r2SCAN meta-GGA run on Sc2Pt4GaGe (scandium platinum gallium germanide) (P4/mmm) finished: width of the hyperbolic range of photon energy = 0.00 eV, chroma C* = 3, lightness L* = 81, redness a* = -1, yellowness b* = 3, least plasma energy over polarisations = 3.28 eV